{"compound": "GaAl2ScO6", "space_group": "Cm", "method": "DFT-PBEsol", "remark": "doubtful: the cell and its end members may not have kept one structure", "energy relative to the composition-weighted average of ScGa3O6 and ScAl3O6 in their Cm forms [meV atom⁻¹]": 12.22}